We ran r2SCAN on tetragonal Sr5Si3F in I4/mcm and found that its spontaneous magnetization is 0.044 T and its P(EF) is -67 %.
We ran r2SCAN on triclinic Hf3Ni7 in P-1 and found that its elastic stiffness constant C24 is -19.0 GPa, its elastic stiffness constant C25 is 12.1 GPa, its elastic stiffness constant C26 is 17.8 GPa, its elastic stiffness constant C34 is 18.2 GPa, its elastic stiffness constant C35 is -5.1 GPa and its elastic stiffness constant C36 is -3.0 GPa.